gas-phase dissociative electron attachment e⁻ + RuCp2 → RuCp⁻ + Cp
functional: r2SCAN-D4//ωB97X-D3(BJ)
remark: not checked against measurements; a ground state's spin is unsure
thermochemical threshold energy at 0 K: 5.16 eV

low-density amorphous structure of InGaZnO4 at 4.75 grams per cubic centimetre, O atom (bonded to 2 In and 2 Zn; 2.84 Å from the defect) at an O vacancy holding two H (charge +2; as one H on metal and a hydroxyl; the missing O was bonded to 1 In and 3 Zn; nearest metals Zn at 1.9 Å, In at 1.9 Å, Zn at 2.0 Å, Zn at 3.1 Å and Zn at 3.2 Å)
functional: DFT-r2SCAN
remark: not checked against measurements; a learned potential made the glass; without the cell's charged background, about 0.2 eV higher per unit of positive charge; with the core hole its sign may differ
initial-state O 1s binding-energy shift (relative to its element's mean in the defect-free film): 0.55 eV
initial-state O 1s binding-energy shift (relative to the same atom without the defect): 0.45 eV

gaseous ZrS2, name: zirconium disulfide
functional: CCSD(T)//ωB97X-D3(BJ)
remark: not checked against measurements
vertical ionization energy: 8.39 eV
adiabatic ionization energy: 8.07 eV
vertical electron affinity: 2.04 eV
adiabatic electron affinity: 2.18 eV
anion vertical detachment energy: 2.22 eV

aqueous cleavage of the Hf-N bond of Hf(NH2)3-NHHf(NH2)3 (a cluster model of a nitrogen-rich nitride of Hf) by HF, with 3 extra explicit water molecules and 1 M etchant, route where the new group first attaches to the metal
functional: ωB97M-V/SMD//B3LYP-D4
remark: this method missed its lab check; includes the metal's uptake of water; the metal may hold too few waters; forms with a further bridge, which can be much lower, were left out
Gibbs energy of the reactant complex relative to the separated reactants (25 °C): -368.0 kJ/mol
Gibbs energy of the first transition state relative to the separated reactants (Hf-F forms, 25 °C): -363.1 kJ/mol
Gibbs energy of the intermediate relative to the separated reactants (with the bond whole and a new group other than water on the metal, 25 °C): -442.9 kJ/mol
Gibbs energy of the second transition state relative to the separated reactants (Hf-N breaks, 25 °C): -395.0 kJ/mol
Gibbs energy of the product complex relative to the separated reactants (25 °C): -400.8 kJ/mol

In-Ga-O in the amorphous phase (In:Ga at. ratio 1:2), Ga atom (bonded to 6 O; 3.82 Å from the defect) at an O vacancy holding one H (charge +1; as H on metal; the missing O was bonded to 2 In and 1 Ga; nearest metals Ga at 1.9 Å, In at 2.2 Å, In at 2.4 Å, Ga at 3.0 Å and Ga at 3.4 Å)
functional: LAK on r2SCAN geometries
remark: such values missed their lab check; a learned potential made the glass
quadrupole coupling C_Q of ⁷¹Ga: -21.9 MHz

β-Si3N4, phosphorus on the silicon site, charge 0, spin 1/2, about C1 symmetry, nucleus: P with 4 N at 1.67 to 1.81 Å, part of the defect and with the most spin
functional: PBEsol on HSE06 geometries
remark: this charge is never the stable one; the isotropic part lacks core polarization; in a test radical the isotropic part was over 25% off the all-electron value
isotropic ³¹P hyperfine coupling a: 630 MHz
axial ³¹P hyperfine coupling b (A∥ = a + 2b): 113 MHz

CH3CC on CsCl-type RuSi(110) terminated by both Ru and Si
functional: rev-vdW-DF2
net Bader charge on the adsorbate: -1.05 e
work function change on adsorption (one adsorbate per 0.97 nm²): -0.53 eV
highest harmonic wavenumber of the adsorbate: 3008 cm-1

amorphous multicomponent oxide with In, Ga and Zn cations in a mole ratio of 5:1:6, O atom (neighbours Ga at 1.85 Å (which has 4 O), Zn at 2.03 Å (4 O), In at 2.13 Å (5 O); 3.26 Å from the defect) at an O vacancy (charge +2; the missing O was bonded to 3 In; nearest metals In at 2.3 Å, In at 2.5 Å, In at 3.0 Å, In at 3.2 Å and In at 3.3 Å)
functional: LAK with a full core hole on r2SCAN geometries
remark: such values missed their lab check; a learned potential made the glass; includes a lasting rearrangement of the glass
shift of the onset of the O K-edge absorption (relative to the same atom without the defect): -0.59 eV
shift of the centroid of the O K-edge absorption (relative to the same atom without the defect): 0.19 eV

bond scission N2H4(a) → NH2NH(a) + H(a) on Mo(110) with an ethylbenzene adlayer of 1.7 molecules/nm², 1.75 nm² cell, PhEt: ethylbenzene
functional: harmonic transition-state theory on rev-vdW-DF2
remark: this method missed its lab check on clean surfaces' barriers; the search may have missed a lower arrangement of the layer; any barrier to entering the layer is left out
log10 of the reaction probability per collision from the gas (300 °C, if the layer doesn't block it): 0.0

α-cristobalite SiO2(101) with 4.9 Si-CH3 per nm², band of the antisymmetric deformation of CH3 bonded to Si (16 modes per cell), A_cell = 1.6 nm²
functional: r2SCAN+rVV10
remark: such values missed their lab check in r2SCAN+rVV10
harmonic wavenumber of the band's lowest mode: 1421 cm-1
harmonic wavenumber of the band's highest mode: 1463 cm-1

pair of bare Cu(111) and, as its reference, amorphous SiO2 with 4.1 OH/nm², initial uptake of (cyclopentadienyl)trimethoxohafnium after the inhibitor bis(dimethylamino)dimethylsilane (100 Pa; a layer with a one-molecule gap in each cell wherever it stays), precursor partial pressure 10 Pa
functional: transition-state theory on optB88-vdW//r2SCAN+rVV10 (no better than guessing on published processes)
remark: r2SCAN+rVV10 missed its lab check on sticking probabilities; first steps on ideal surfaces, not a film's selectivity; one patch of a glass that a learned potential made; the limits are for a further step that takes 1 s or no time; the slab has a lower form; this approach missed its lab check on selectivity; uptake on SiO2 is rough
lower limit of log10 of the uptake rate on Cu(111) over that on SiO2 (150 °C): -5.9
lower limit of log10 of the uptake rate on Cu(111) over that on SiO2 (250 °C): -7.3
lower limit of log10 of the uptake rate on Cu(111) over that on SiO2 (350 °C): -7.9
upper limit of log10 of the uptake rate on Cu(111) over that on SiO2 (150 °C): -4.3
upper limit of log10 of the uptake rate on Cu(111) over that on SiO2 (250 °C): -3.7
upper limit of log10 of the uptake rate on Cu(111) over that on SiO2 (350 °C): -2.9

HF-aided aqueous reaction of water with the SiO2 model cluster Si(OH)3-OSiH3 that breaks the Si–O bond, 1 M etchant, 3 more waters treated explicitly, associative channel
functional: r2SCAN-D4/SMD//B3LYP-D4
remark: this method missed its lab check
Gibbs energy barrier at 25 °C (largest rise from the reactants or any minimum reached first): 76.5 kJ/mol
log10 of the Eyring rate per bond in s⁻¹ (25 °C, 1 mol/L of etchant): -0.6

PH3 adsorbed on CoAl(110) exposing both Al and Co atoms
functional: detailed balance with unit sticking on optB88-vdW//rev-vdW-DF2
remark: the same calculation in rev-vdW-DF2 missed its lab check on binding energies
log10 of the desorption rate constant in s⁻¹ (200 °C): -0.6
log10 of the desorption rate constant in s⁻¹ (300 °C): 2.2
log10 of the desorption rate constant in s⁻¹ (400 °C): 4.1

Cu (Fm-3m), Si on Cu's site next to a vacancy of Cu, in the lowest form on its migration path
functional: DFT-r2SCAN
remark: a rival form or path lies close; the same calculation in PBEsol missed its lab check
relaxation volume: -3.7 Å³

transition state for the protolysis reaction TiF4 + (CH3)2NNH2 → Ti(CH3N(CH3)NH)F3 + HF in the gas phase, on the S = 0 spin surface
functional: ωB97X-D3(BJ)
H-F distance (forming bond): 1.06 Å
H-F Mayer bond order (forming bond): 0.64

Mg atom dissolved interstitially in amorphous MgAl2O4, total charge +2, E_F halfway between the band edges, sample mean over cells with the metal at each cell's lowest-energy site
functional: DD-PBE0 on r2SCAN geometries
remark: not checked against measurements; a learned potential made the glass
solution energy (against a free Mg atom): -4.15 eV

the gas-phase reaction Ga(C5Me5) → Ga + C5Me5
functional: PBE0-D3(BJ)
Ga-C distance to the leaving ligand in the reactant: 2.383 Å
total Wiberg-Mayer bond order to the leaving ligand: 1.29
Bader charge on the leaving ligand in the reactant: -0.46 e
electronic dissociation energy to unrelaxed fragments: 354 kJ/mol

the reaction CCCC* → CCC* + C* on Rh(211)
functional: optB88-vdW//rev-vdW-DF2
remark: the same calculation in rev-vdW-DF2 missed its lab check
activation barrier from the adsorbed reactant: 1.16 eV

MgO (Fm-3m), Ni on Mg's site, neutral, 2 unpaired electrons
functional: DFT-PBEsol
on-site force constant of Ni (in any direction): 11.5 eV/Å²

an adlayer of CH3C on Mo/Si-terminated tetragonal MoSi2(110), 1.25 nm² cell
functional: RPBE//rev-vdW-DF2
remark: not checked against measurements
mean formation energy per adsorbate (0.8 per nm², against CH4(g) and H2(g)): 1.59 eV
mean formation energy per adsorbate (3.2 per nm², against CH4(g) and H2(g)): 1.86 eV
mean formation energy per adsorbate (5.6 per nm², against CH4(g) and H2(g)): 2.14 eV
mean formation energy per adsorbate (6.4 per nm², against CH4(g) and H2(g)): 2.30 eV
mean formation energy per adsorbate (7.2 per nm², against CH4(g) and H2(g)): 2.51 eV

SiH3(NiPr2) adsorbed on fluorinated monoclinic ZrO2(-111), with 18.0 F per nm², coverage 0.75 per nm², intact
functional: HSE06-D3//r2SCAN+rVV10
remark: not checked against measurements; the surface is metastable, as it has a lower form; a bond of the surface opens
adsorption energy (negative if bound): -1.06 eV

gaseous GaMe2(NEtMe), name: (ethylmethylamido)dimethylgallium
functional: r2SCAN-D4//ωB97X-D3(BJ)
remark: not checked against measurements; the ion is at best metastable
adiabatic electron affinity: -0.05 eV
anion vertical detachment energy: 0.68 eV

alpha-SnO, silicon on the oxygen site
functional: DD-RSH-CAM
remark: an unsure finite-size correction; a charge may not be stable; the host's gap may be too wide; this method missed its lab check
transition level above valence band (0/-2): 0.30 eV
transition level below conduction band (0/-2): 0.20 eV

cyclic adsorbate cyclo[CH2CH2CH2CH2CH] on an Ir(111) slab
functional: rev-vdW-DF2
remark: this method missed its lab check
formation energy (against CH4(g) and H2(g)): 3.19 eV

Pt(MeCp)Me3 adsorbed on Si(111), with one H on each top Si atom, undissociated, 0.87 molecules/nm²
functional: r2SCAN+rVV10
remark: not checked against measurements
adsorption energy (negative if bound): -0.43 eV

gas-phase dissociation c-C5HF7 → C5F7 (SMILES FC1=[C]C(F)(F)C(F)(F)C1(F)F) + H, parent molecule: 1,3,3,4,4,5,5-heptafluorocyclopentene
functional: r2SCAN-D4//ωB97X-D3(BJ)
remark: not checked against measurements
bond dissociation energy at 0 K: 4.87 eV

4H-SiC, vacancy–fluorine defect pair (V_Si–F_i), 4H polytype, charge 0, spin 3/2, on the hexagonal site of Si, about Cs symmetry, nucleus: C with 4 Si at 1.88 to 1.89 Å, 2.87 Å from the atom with the most spin, mean of 2 alike
functional: r2SCAN on HSE06 geometries
remark: a state with opposed spins is lower; not HSE06's ground state; in a test radical the isotropic part was over 25% off the all-electron value
isotropic ¹³C hyperfine coupling a: 6.19 MHz
axial ¹³C hyperfine coupling b (A∥ = a + 2b): 1.44 MHz

In-Ga-O in the amorphous phase (In:Ga at. ratio 1:5), O atom (bonded to 1 In and 2 Ga; 2.17 Å from the defect) at an O vacancy (charge +2; the missing O was bonded to 4 Ga; nearest metals Ga at 2.2 Å, Ga at 2.2 Å, Ga at 2.5 Å, Ga at 2.7 Å and Ga at 3.5 Å)
functional: DFT-r2SCAN
remark: such values missed their lab check; a learned potential made the glass
quadrupole coupling C_Q of ¹⁷O: 6.50 MHz
field-gradient asymmetry η: 0.35

tantalum arsenide TaAs (I4_1md), free-standing 0.69 nm thick (100) film, conduction along [001] at 300 K, 4 atomic planes thick
functional: RPBE on rescaled r2SCAN geometries
remark: not checked against measurements; very sensitive to the Fermi level
ballistic conductance per width (Fermi level shifted by -0.2 eV): 2.28 G₀/nm
ballistic conductance per width (Fermi level shifted by -0.1 eV): 1.50 G₀/nm
ballistic conductance per width (Fermi level shifted by +0.1 eV): 1.79 G₀/nm
ballistic conductance per width (Fermi level shifted by +0.2 eV): 2.79 G₀/nm

Mg in place of one Si atom in the top plane of the Si-terminated MnP-type RhSi(011) surface, axis convention b < a < c
functional: r2SCAN+rVV10 on rescaled rev-vdW-DF2 geometries
remark: the same calculation in rev-vdW-DF2 missed its lab check on pure metals
substitution energy (Mg taken from solid Mg, Si returned to solid Si): 0.40 eV
segregation energy (from the like site 4.2 Å deep, negative if this site is favored): -1.23 eV

hexagonal wurtzite Al0.75Sc0.25N with a cation-site Mg fraction of 4.17% and an anion-site O fraction of 4.17%, σ = 0, monodomain, single SQS configuration, Al34Sc12Mg2N46O2
functional: DFT-PBEsol
remark: not checked against measurements
piezoelectric constant e33: 2.46 C/m²
piezoelectric constant e31: -0.78 C/m²
piezoelectric constant e15: -0.29 C/m²
piezoelectric constant e31,f of a clamped film: -2.25 C/m²

reaction 3 Ir(C2H4)2Cp(g) + SiHCl3(g) + 5/2 H2(g) → Ir3Si(s) + 3 CpH(g) + 6 C2H4(g) + 3 HCl(g)
functional: CCSD(T) with measured sublimation enthalpies and rev-vdW-DF2's formation energy of the solid
reaction enthalpy at 298 K: 1.50 eV